Simulation summary

- SrPdAl2 [Cmcm]: r2SCAN formation energy -0.66 eV atom⁻¹
- Mn₃FeSb₄ [C2/m]: r2SCAN formation energy -0.14 eV atom⁻¹
- RhBe₄Ga [F-43m]: PBE formation energy -0.39 eV atom⁻¹
- ReCo₃B₂ [P6/mmm]: PBE formation energy -0.04 eV atom⁻¹